First-principles data

r2SCAN+U linear response run on RbCoO2 (I-42d), transition: Néel finished: Néel temperature in the mean-field approximation (linear response) = 1106 K, Curie-Weiss temperature from linear response = -1041 K, magnon band width W_mag (linear-response method) = 165 meV, spin-wave velocity v_sw from linear-response theory = 50.4 km/s
r2SCAN linear response, mean field run on sodium ferrite (Pmc21) finished: Néel temperature in the mean-field approximation (linear response) = 1401 K
r2SCAN linear response run on CsTcO(OH)F2 (Pnma), transition: Néel finished: Néel temperature in the mean-field approximation (linear response) = 980 K, Curie-Weiss temperature from linear response = -1046 K, magnon band width W_mag (linear-response method) = 195 meV, spin-wave velocity v_sw from linear-response theory = 80.9 km/s
r2SCAN linear response, mean field run on KFeSe2 (C2/c), transition: Néel finished: Néel temperature in the mean-field approximation (linear response) = 1736 K
PBE linear response, mean field run on L10 platinum manganese, transition: Néel finished: Néel temperature in the mean-field approximation (linear response) = 1208 K
r2SCAN linear response, mean field run on PbCuO2 (Imma), transition: Néel finished: Néel temperature in the mean-field approximation (linear response) = 206 K
r2SCAN linear response, mean field run on TlFeO2 (Ima2) finished: Néel temperature in the mean-field approximation (linear response) = 1475 K
r2SCAN linear response, mean field run on NiAs-type MnSe (P63/mmc), transition: Néel finished: Néel temperature in the mean-field approximation (linear response) = 631 K
PBE linear response, mean field run on SrReO3 (R-3c), transition: Néel finished: Néel temperature in the mean-field approximation (linear response) = 1201 K
r2SCAN linear response, mean field run on CsSmMnSe3 (Cmcm) finished: Néel temperature in the mean-field approximation (linear response) = 198 K
r2SCAN linear response run on VO (C2/m) finished: Néel temperature in the mean-field approximation (linear response) = 1365 K
r2SCAN linear response, mean field run on BaCo3O6 (P63/m), transition: Néel finished: Néel temperature in the mean-field approximation (linear response) = 89 K
r2SCAN linear response, mean field run on BaFe2Te4 (I4/m) finished: Néel temperature in the mean-field approximation (linear response) = 1556 K
r2SCAN linear response, mean field run on Li2ReO3 (C2/m) finished: Néel temperature in the mean-field approximation (linear response) = 1266 K
r2SCAN linear response, mean field run on CaReO3 (Pnma), transition: Néel finished: Néel temperature in the mean-field approximation (linear response) = 1064 K
PBE linear response, mean field run on BaFe2Se2S2 (C2/m), transition: Néel finished: Néel temperature in the mean-field approximation (linear response) = 2016 K
r2SCAN linear response, mean field run on ordered MnSe0.5S0.5 (P-6m2), transition: Néel finished: Néel temperature in the mean-field approximation (linear response) = 711 K
r2SCAN linear response, mean field run on Ba2CrOsO6 (P-6m2) finished: Néel temperature in the mean-field approximation (linear response) = 995 K
r2SCAN linear response run on Fe3CrO6 (Pc), transition: Néel finished: Néel temperature in the mean-field approximation (linear response) = 1074 K, Curie-Weiss temperature from linear response = -1063 K, magnon band width W_mag (linear-response method) = 132 meV, spin-wave velocity v_sw from linear-response theory = 35.0 km/s
r2SCAN linear response, mean field run on PbFe2Te4 (C2/m) finished: Néel temperature in the mean-field approximation (linear response) = 1437 K
r2SCAN linear response, mean field run on cubic thallium manganese chloride finished: Néel temperature in the mean-field approximation (linear response) = 227 K
r2SCAN linear response, mean field run on Ba2FeP2F (P-4m2) finished: Néel temperature in the mean-field approximation (linear response) = 1416 K
r2SCAN linear response, mean field run on barium monoferrite (P6322) finished: Néel temperature in the mean-field approximation (linear response) = 1669 K
r2SCAN linear response, mean field run on RbMn4AsSe3 (Amm2), transition: Néel finished: Néel temperature in the mean-field approximation (linear response) = 1292 K
r2SCAN linear response, mean field run on RaV2F6 (P63/mmc), transition: Néel finished: Néel temperature in the mean-field approximation (linear response) = 785 K
r2SCAN linear response run on manganese(II) iodide (P42/nmc), transition: Néel finished: Néel temperature in the mean-field approximation (linear response) = 238 K, Curie-Weiss temperature from linear response = -241 K, magnon band width W_mag (linear-response method) = 25 meV, spin-wave velocity v_sw from linear-response theory = 11.2 km/s; vs experiment: MnI2 (P-3m1): Curie-Weiss temperature = -4 K (fit 35-200 K)
r2SCAN linear response, mean field run on KMn4AsTe3 (Amm2), transition: Néel finished: Néel temperature in the mean-field approximation (linear response) = 1067 K
r2SCAN+U linear response run on Ge2VO6 (P42/mnm), transition: Néel finished: Néel temperature in the mean-field approximation (linear response) = 29 K, Curie-Weiss temperature from linear response = -27 K, magnon band width W_mag (linear-response method) = 17 meV, spin-wave velocity v_sw from linear-response theory = 9.5 km/s
r2SCAN linear response, mean field run on PdRuF6 (R-3) finished: Néel temperature in the mean-field approximation (linear response) = 266 K
r2SCAN linear response, mean field run on SrCrO2 (P4/mmm) finished: Néel temperature in the mean-field approximation (linear response) = 886 K
r2SCAN linear response, mean field run on NiTcO3 (R3c) finished: Néel temperature in the mean-field approximation (linear response) = 546 K
r2SCAN linear response, mean field run on CuFeO(PO4) (C2/c), transition: Néel finished: Néel temperature in the mean-field approximation (linear response) = 416 K